According to optPBE-vdW, Cs3KNiO4 (#8) (remark: doubtful: it includes the strain energy of another functional's geometry) has a ΔE_mix vs. C2/m Cs4NiO4 and C2/m K4NiO4 of 10.40 meV per atom.